* monoclinic ordered GaTe₀.₅Se₀.₅ in #12: rVV10 heat of formation -0.4 eV/atom
* Cs2GeBr6 in Fm-3m: r2SCAN+SOC (remark: doubtful: it includes the strain energy of another functional's geometry) heat of formation -1.4 eV/atom
* orthorhombic Ni₃Pt₃Al₂ intermetallic in #69: PET-OMat-S (machine-learned potential) heat of formation -0.6 eV/atom
* orthorhombic Nb₂RhAu₂ intermetallic in #71: HSE (remark: doubtful: it includes the strain energy of another functional's geometry) heat of formation -0.3 eV/atom